zirconium tin nitride (Zr₃Sn₃N₈) (R3̄m, No. 166) / PBEsol / average electron effective mass: 0.53 mₑ